First-principles data

Compound & Symmetry & System & Functional & Result \\
\hline
YTiSi2O7 & C2 & H substituting for O (site 2 of 4), 14.3% H & optB86b-vdW+U & net spin magnetic moment per cell 2 Bohr magnetons; largest on-site spin moment 1.620 Bohr magnetons \\
TiTa$_5$W$_6$ & Immm, no. 71 & (001) surface plane, 13.6 Å thick film & r2SCAN meta-GGA & E$_{surf}$ 3.0 J/m2 \\